Relaxed structures from a DFT study of pyridine adsorbed on fluorinated monoclinic ZrO2(001), with 7.5 bridging F per nm²

They can include metastable forms and reference structures, such as a clean host or a free molecule. Learned potentials proposed many of the starting structures, and made any amorphous part.

A slab (C5F16H5NO56Zr32), relaxed in r2SCAN+rVV10 with the first 28 atoms held:
115
Lattice="10.2553 0 0 0 10.4642 0 0 0 31" pbc="T T F"
F 4.083 1.177 5
F 9.21 1.177 5.001
F 4.082 6.41 5.001
F 9.21 6.41 5
O 4.286 3.775 5.25
O 9.414 3.775 5.249
O 4.287 9.007 5.25
O 9.413 9.007 5.25
F 1.43 0.992 5.605
F 6.557 0.99 5.606
F 1.429 6.222 5.605
F 6.558 6.223 5.606
Zr 3.063 4.962 6.159
Zr 8.192 4.962 6.159
Zr 3.063 10.194 6.159
Zr 8.191 10.194 6.16
Zr 0.015 2.413 6.381
Zr 5.142 2.413 6.381
Zr 0.015 7.645 6.381
Zr 5.143 7.645 6.382
O 1.687 3.578 6.772
O 6.816 3.578 6.772
O 1.687 8.81 6.772
O 6.815 8.811 6.773
O 3.662 1.249 7.48
O 8.789 1.249 7.48
O 3.662 6.481 7.479
O 8.79 6.48 7.48
O 4.071 3.918 7.795
O 9.2 3.919 7.794
O 4.068 9.152 7.801
O 9.203 9.151 7.795
O 0.895 1.597 8.278
O 6.017 1.603 8.28
O 0.892 6.832 8.276
O 6.021 6.831 8.277
Zr 2.495 2.801 8.705
Zr 7.621 2.799 8.7
Zr 2.487 8.038 8.708
Zr 7.623 8.033 8.702
Zr 4.764 0.23 9.136
Zr 9.905 0.225 9.138
Zr 4.764 5.461 9.131
Zr 9.89 5.462 9.13
O 1.284 4.242 9.493
O 6.409 4.238 9.496
O 1.293 9.475 9.513
O 6.422 9.487 9.481
O 3.196 1.334 10.096
O 8.329 1.333 10.088
O 3.197 6.571 10.086
O 8.326 6.566 10.084
O 3.651 3.88 10.389
O 8.774 3.885 10.386
O 3.657 9.125 10.407
O 8.789 9.114 10.385
O 0.437 0.971 10.995
O 5.56 0.965 10.994
O 0.443 6.214 10.976
O 5.556 6.198 10.979
Zr 2.089 4.989 11.336
Zr 7.205 4.984 11.339
Zr 7.217 10.216 11.333
Zr 2.108 10.236 11.38
Zr 4.347 2.41 11.788
Zr 9.47 2.417 11.765
Zr 4.352 7.659 11.771
Zr 9.501 7.658 11.767
O 6.006 8.792 12.137
O 0.82 3.622 12.176
O 5.962 3.607 12.198
O 0.858 8.841 12.199
O 2.765 1.322 12.714
O 7.876 1.297 12.694
O 2.765 6.543 12.689
O 7.919 6.525 12.682
O 3.188 3.981 12.979
O 8.321 3.965 12.99
O 3.219 9.223 13.038
O 8.343 9.203 12.979
O 5.122 1.683 13.738
O 10.239 1.676 13.699
O 0.027 6.895 13.722
O 5.168 6.855 13.684
Zr 6.86 7.995 14.038
Zr 1.679 2.803 14.063
Zr 6.83 2.791 14.09
Zr 1.722 8.043 14.093
Zr 8.9 0.264 14.319
Zr 3.781 5.502 14.303
Zr 8.917 5.49 14.318
Zr 3.779 0.299 14.474
F 5.433 9.378 14.717
F 0.301 9.489 14.846
F 0.31 4.258 14.863
F 5.438 4.265 14.857
O 2.577 6.681 15.248
O 7.691 6.664 15.245
O 2.401 1.442 15.254
O 7.683 1.44 15.256
F 2.79 4.029 15.467
F 7.906 4.028 15.478
F 2.754 9.248 15.534
F 7.881 9.256 15.461
H 4.145 2.717 16.43
N 4.821 0.776 16.591
C 4.808 2.062 16.978
H 5.554 9.351 16.958
C 5.576 10.38 17.284
C 5.59 2.536 18.017
H 5.569 3.59 18.261
C 6.365 0.306 18.352
C 6.393 1.644 18.712
H 6.963 10.031 18.868
H 7.027 1.985 19.521

A slab (C5F16H5NO56Zr32), relaxed in r2SCAN+rVV10 with the first 28 atoms held:
115
Lattice="10.2553 0 0 0 10.4642 0 0 0 31" pbc="T T F"
F 4.083 1.177 5
F 9.21 1.177 5.001
F 4.082 6.41 5.001
F 9.21 6.41 5
O 4.286 3.775 5.25
O 9.414 3.775 5.249
O 4.287 9.007 5.25
O 9.413 9.007 5.25
F 1.43 0.992 5.605
F 6.557 0.99 5.606
F 1.429 6.222 5.605
F 6.558 6.223 5.606
Zr 3.063 4.962 6.159
Zr 8.192 4.962 6.159
Zr 3.063 10.194 6.159
Zr 8.191 10.194 6.16
Zr 0.015 2.413 6.381
Zr 5.142 2.413 6.381
Zr 0.015 7.645 6.381
Zr 5.143 7.645 6.382
O 1.687 3.578 6.772
O 6.816 3.578 6.772
O 1.687 8.81 6.772
O 6.815 8.811 6.773
O 3.662 1.249 7.48
O 8.789 1.249 7.48
O 3.662 6.481 7.479
O 8.79 6.48 7.48
O 4.071 3.918 7.795
O 9.2 3.919 7.795
O 4.068 9.152 7.802
O 9.203 9.151 7.795
O 0.895 1.597 8.279
O 6.016 1.603 8.281
O 0.892 6.831 8.276
O 6.021 6.831 8.278
Zr 2.495 2.8 8.705
Zr 7.621 2.798 8.7
Zr 2.487 8.037 8.708
Zr 7.623 8.033 8.702
Zr 4.764 0.23 9.136
Zr 9.905 0.224 9.138
Zr 4.764 5.46 9.131
Zr 9.89 5.461 9.13
O 1.284 4.241 9.494
O 6.41 4.237 9.496
O 1.293 9.475 9.512
O 6.423 9.488 9.479
O 3.196 1.333 10.096
O 8.329 1.332 10.089
O 3.197 6.57 10.087
O 8.326 6.565 10.085
O 3.65 3.879 10.39
O 8.774 3.884 10.386
O 3.657 9.123 10.406
O 8.79 9.113 10.385
O 0.436 0.97 10.996
O 5.559 0.962 10.997
O 0.443 6.213 10.976
O 5.555 6.194 10.98
Zr 2.089 4.988 11.336
Zr 7.205 4.982 11.34
Zr 7.218 10.216 11.333
Zr 2.107 10.235 11.379
Zr 4.346 2.41 11.789
Zr 9.47 2.417 11.767
Zr 4.352 7.658 11.771
Zr 9.501 7.657 11.766
O 6.01 8.785 12.132
O 0.819 3.621 12.178
O 5.963 3.604 12.197
O 0.859 8.838 12.198
O 2.763 1.321 12.715
O 7.876 1.296 12.695
O 2.766 6.541 12.69
O 7.92 6.523 12.682
O 3.188 3.979 12.98
O 8.322 3.964 12.991
O 3.219 9.222 13.037
O 8.345 9.202 12.978
O 5.119 1.685 13.741
O 10.238 1.676 13.702
O 0.028 6.893 13.722
O 5.168 6.856 13.687
Zr 6.862 7.992 14.037
Zr 1.679 2.801 14.065
Zr 6.83 2.789 14.091
Zr 1.723 8.038 14.091
Zr 8.899 0.262 14.32
Zr 3.783 5.499 14.304
Zr 8.918 5.487 14.319
Zr 3.776 0.298 14.472
F 5.44 9.385 14.701
F 0.303 9.488 14.842
F 0.314 4.258 14.867
F 5.444 4.267 14.858
O 2.576 6.676 15.248
O 7.693 6.661 15.245
O 2.399 1.438 15.257
O 7.679 1.435 15.258
F 2.801 4.022 15.47
F 7.91 4.023 15.479
F 2.757 9.241 15.532
F 7.883 9.252 15.461
H 4.209 2.71 16.442
N 4.807 0.743 16.596
C 4.837 2.024 16.995
H 5.455 9.285 16.957
C 5.513 10.31 17.294
C 5.615 2.456 18.056
H 5.629 3.506 18.313
C 6.295 0.193 18.382
C 6.366 1.525 18.758
H 6.852 9.889 18.902
H 6.993 1.832 19.585

A slab (C5F16H5NO56Zr32), relaxed in r2SCAN+rVV10 with the first 28 atoms held:
115
Lattice="10.2553 0 0 0 10.4642 0 0 0 31" pbc="T T F"
F 4.083 1.177 5
F 9.21 1.177 5.001
F 4.082 6.41 5.001
F 9.21 6.41 5
O 4.286 3.775 5.25
O 9.414 3.775 5.249
O 4.287 9.007 5.25
O 9.413 9.007 5.25
F 1.43 0.992 5.605
F 6.557 0.99 5.606
F 1.429 6.222 5.605
F 6.558 6.223 5.606
Zr 3.063 4.962 6.159
Zr 8.192 4.962 6.159
Zr 3.063 10.194 6.159
Zr 8.191 10.194 6.16
Zr 0.015 2.413 6.381
Zr 5.142 2.413 6.381
Zr 0.015 7.645 6.381
Zr 5.143 7.645 6.382
O 1.687 3.578 6.772
O 6.816 3.578 6.772
O 1.687 8.81 6.772
O 6.815 8.811 6.773
O 3.662 1.249 7.48
O 8.789 1.249 7.48
O 3.662 6.481 7.479
O 8.79 6.48 7.48
O 4.071 3.918 7.795
O 9.2 3.919 7.794
O 4.068 9.152 7.801
O 9.203 9.151 7.796
O 0.895 1.597 8.278
O 6.017 1.602 8.28
O 0.892 6.832 8.276
O 6.021 6.831 8.277
Zr 2.495 2.801 8.705
Zr 7.621 2.799 8.7
Zr 2.487 8.037 8.708
Zr 7.622 8.033 8.702
Zr 4.764 0.23 9.136
Zr 9.905 0.225 9.138
Zr 4.764 5.461 9.131
Zr 9.89 5.462 9.13
O 1.284 4.242 9.493
O 6.409 4.237 9.496
O 1.292 9.475 9.512
O 6.422 9.487 9.481
O 3.196 1.333 10.096
O 8.329 1.333 10.088
O 3.196 6.57 10.087
O 8.325 6.565 10.085
O 3.65 3.88 10.389
O 8.773 3.885 10.386
O 3.657 9.124 10.407
O 8.789 9.113 10.385
O 0.436 0.97 10.995
O 5.559 0.965 10.995
O 0.442 6.213 10.976
O 5.555 6.197 10.979
Zr 2.088 4.989 11.336
Zr 7.205 4.983 11.339
Zr 7.217 10.216 11.334
Zr 2.107 10.236 11.38
Zr 4.346 2.41 11.788
Zr 9.469 2.417 11.766
Zr 4.351 7.658 11.771
Zr 9.501 7.658 11.767
O 6.005 8.791 12.137
O 0.819 3.621 12.176
O 5.961 3.606 12.198
O 0.857 8.84 12.199
O 2.764 1.322 12.713
O 7.875 1.296 12.694
O 2.764 6.542 12.689
O 7.918 6.525 12.682
O 3.187 3.98 12.979
O 8.321 3.965 12.99
O 3.218 9.223 13.037
O 8.343 9.203 12.979
O 5.12 1.683 13.739
O 10.237 1.676 13.7
O 0.026 6.895 13.722
O 5.167 6.855 13.685
Zr 6.859 7.994 14.038
Zr 1.677 2.802 14.063
Zr 6.829 2.79 14.09
Zr 1.721 8.042 14.093
Zr 8.898 0.263 14.32
Zr 3.78 5.501 14.303
Zr 8.916 5.49 14.318
Zr 3.777 0.299 14.473
F 5.433 9.38 14.715
F 0.3 9.488 14.846
F 0.309 4.258 14.864
F 5.437 4.263 14.859
O 2.576 6.679 15.248
O 7.69 6.663 15.245
O 2.398 1.44 15.254
O 7.681 1.439 15.257
F 2.791 4.027 15.467
F 7.906 4.027 15.478
F 2.754 9.246 15.533
F 7.88 9.255 15.461
H 4.149 2.715 16.439
N 4.808 0.767 16.595
C 4.795 2.049 16.994
H 5.519 9.332 16.956
C 5.542 10.357 17.294
C 5.556 2.505 18.056
H 5.535 3.556 18.313
C 6.309 0.266 18.384
C 6.335 1.6 18.761
H 6.889 9.982 18.906
H 6.95 1.927 19.59

A slab (C5F16H5NO56Zr32), relaxed in r2SCAN+rVV10 with the first 28 atoms held:
115
Lattice="10.2553 0 0 0 10.4642 0 0 0 31" pbc="T T F"
F 4.083 1.177 5
F 9.21 1.177 5.001
F 4.082 6.41 5.001
F 9.21 6.41 5
O 4.286 3.775 5.25
O 9.414 3.775 5.249
O 4.287 9.007 5.25
O 9.413 9.007 5.25
F 1.43 0.992 5.605
F 6.557 0.99 5.606
F 1.429 6.222 5.605
F 6.558 6.223 5.606
Zr 3.063 4.962 6.159
Zr 8.192 4.962 6.159
Zr 3.063 10.194 6.159
Zr 8.191 10.194 6.16
Zr 0.015 2.413 6.381
Zr 5.142 2.413 6.381
Zr 0.015 7.645 6.381
Zr 5.143 7.645 6.382
O 1.687 3.578 6.772
O 6.816 3.578 6.772
O 1.687 8.81 6.772
O 6.815 8.811 6.773
O 3.662 1.249 7.48
O 8.789 1.249 7.48
O 3.662 6.481 7.479
O 8.79 6.48 7.48
O 4.071 3.918 7.795
O 9.2 3.919 7.795
O 4.068 9.152 7.801
O 9.203 9.151 7.796
O 0.895 1.597 8.278
O 6.017 1.602 8.28
O 0.892 6.832 8.276
O 6.021 6.831 8.277
Zr 2.494 2.801 8.705
Zr 7.621 2.799 8.7
Zr 2.486 8.038 8.709
Zr 7.622 8.033 8.702
Zr 4.764 0.231 9.136
Zr 9.905 0.225 9.138
Zr 4.764 5.461 9.131
Zr 9.89 5.462 9.13
O 1.284 4.242 9.493
O 6.409 4.237 9.496
O 1.292 9.475 9.513
O 6.421 9.486 9.481
O 3.196 1.334 10.096
O 8.329 1.333 10.088
O 3.196 6.571 10.086
O 8.325 6.566 10.085
O 3.65 3.88 10.389
O 8.773 3.885 10.386
O 3.656 9.125 10.407
O 8.789 9.114 10.386
O 0.436 0.971 10.995
O 5.559 0.966 10.994
O 0.442 6.214 10.976
O 5.555 6.198 10.979
Zr 2.088 4.989 11.336
Zr 7.205 4.984 11.339
Zr 7.217 10.216 11.334
Zr 2.107 10.236 11.38
Zr 4.346 2.411 11.788
Zr 9.469 2.417 11.765
Zr 4.351 7.659 11.771
Zr 9.501 7.658 11.767
O 6.004 8.793 12.138
O 0.819 3.622 12.176
O 5.961 3.607 12.198
O 0.857 8.841 12.2
O 2.764 1.322 12.713
O 7.875 1.297 12.694
O 2.764 6.543 12.689
O 7.918 6.526 12.682
O 3.187 3.981 12.979
O 8.32 3.966 12.99
O 3.218 9.224 13.038
O 8.342 9.203 12.979
O 5.121 1.683 13.738
O 10.237 1.676 13.699
O 0.026 6.895 13.722
O 5.168 6.855 13.685
Zr 6.859 7.995 14.038
Zr 1.677 2.803 14.062
Zr 6.828 2.792 14.09
Zr 1.721 8.043 14.093
Zr 8.898 0.264 14.32
Zr 3.78 5.502 14.303
Zr 8.916 5.49 14.318
Zr 3.778 0.299 14.474
F 5.432 9.378 14.719
F 0.299 9.489 14.847
F 0.308 4.257 14.863
F 5.435 4.263 14.859
O 2.576 6.681 15.248
O 7.691 6.664 15.245
O 2.399 1.441 15.253
O 7.681 1.441 15.257
F 2.788 4.029 15.467
F 7.904 4.028 15.478
F 2.752 9.248 15.534
F 7.879 9.257 15.462
H 4.129 2.715 16.438
N 4.813 0.776 16.595
C 4.788 2.059 16.99
H 5.554 9.352 16.956
C 5.565 10.379 17.29
C 5.552 2.53 18.043
H 5.52 3.581 18.295
C 6.337 0.302 18.372
C 6.35 1.637 18.743
H 6.932 10.027 18.891
H 6.969 1.976 19.564
